Simulation summary

compound & case & method & remark & change in transition-state energy from the clean surface, with both energies relative to the gas [eV] \\
\hline
reaction Ru(PhEt)(chd)* → Ru(cyclo[CH2CHCHCHCHCH])(PhEt)* + H* on Ru(10-15) precovered with 5.9 NH per nm² & 1.69 nm² cell, PhEt: ethylbenzene, chd: 1,3-cyclohexadiene & rev-vdW-DF2 & this method missed its lab check on clean surfaces' barriers; the barrier may be far too high, as the path may not begin at the reactant's lowest pose; the layer rearranges into a higher form than its reference, and a lower one may exist; the search may have missed a lower arrangement of the layer; the barrier may be too low, as DFT didn't follow the whole path; the clean surface was searched harder than the layer & 2.98 \\